Simulation summary

Task: estimate the r2SCAN result for La<sub>2</sub>Zr<sub>2</sub>O<sub>7</sub> (space group C2/m, monoclinic) (T/K = 300).
Answer: Λ<sub>median</sub> of heat-carrying phonons 33 nm, median group velocity of heat-carrying phonons 2.9 km s⁻¹ and median lifetime of heat-carrying phonons 10 ps

Q: What does r2SCAN give for Zn<sub>3</sub>ScAlO<sub>6</sub> (space group R3m, rhombohedral) (T/K = 300)?
A: The Λ<sub>median</sub> of heat-carrying phonons is 69 nm, the median group velocity of heat-carrying phonons is 3.2 km s⁻¹ and the median lifetime of heat-carrying phonons is 26 ps.

Task: estimate the r²SCAN+U result for Sr<sub>4</sub>CrMoO<sub>8</sub> (space group C2/m, monoclinic) (T/K = 600).
Answer: Λ<sub>median</sub> of heat-carrying phonons 15 nm, median group velocity of heat-carrying phonons 3.4 km s⁻¹ and median lifetime of heat-carrying phonons 3.6 ps

Task: estimate the r2SCAN result for CaAu2F8 (space group I422) (at 300 K).
Answer: Λ<sub>median</sub> of heat-carrying phonons 19 nm, median group velocity of heat-carrying phonons 1.7 km s⁻¹ and median lifetime of heat-carrying phonons 11 ps